According to DFT (r2SCAN), monoclinic CoPd2 [C2/m, monoclinic] ((010)-layered antiferromagnetic order) has a mean density of states in a window of roughly ±0.4 eV centred on E_F of 0.820 states/eV per atom, a largest atomic spin magnetic moment of 2.262 μ_B and a relative energy (reference: run with ferromagnetic initial moments) of 122.0 meV per Co atom.

At the DFT-PBEsol level, Mn4Co3Ni [Amm2] shows a B_0 of 299 GPa.

According to GW (G0W0 from HSE06), orthorhombic Rb2Ag2HfSe4 [C222, orthorhombic] (at the lattice parameters of Rb2Ag2HfS4) has a calculated direct band gap of 3.437 eV.

At the DFT (r2SCAN) level, tetragonal Al4NbGa3 [I4/mmm, tetragonal] shows a heat of formation of 0.00 eV per atom.

At the SevenNet-0 (machine-learned potential) level, monoclinic Fe4Pt3Pd2 [C2/m, monoclinic] (remark: without LO-TO splitting) shows a highest Γ-point phonon frequency of 201 cm^-1.

At the DFT (r2SCAN) level, rhombohedral NiCo3Ge3Si [R3, rhombohedral] (-0.8% isotropic strain within the (10-10) plane) shows a mean density of states in a window of roughly ±0.2 eV centred on E_F of 0.407 states/eV per atom, an E_strain of 1.577 meV atom⁻¹ and an avg. in-plane stress (+ = tension) of -2.755 GPa.

According to DFT (LDA), tetragonal TaRu (under uniaxial strain of +1.5% in the [001] direction) has a mean density of states in a window of roughly ±0.2 eV centred on E_F of 1.006 states/eV per atom, a Fermi-surface average of v_F of 5.098 10⁵ m/s, an E_strain of 2.446 meV atom⁻¹ and a uniaxial tensile stress (negative in compression) of 3.627 GPa.

According to GLLB-SC, monoclinic Mg3S2Se [Cm, monoclinic] has a calculated electronic band gap of 5.59 eV.